Compound & Space group & Theory & Magnetic moment per atom [μB per atom] \\
\hline
CuZn2AlTe4 & I-42m & DFT-r2SCAN & 0.00 \\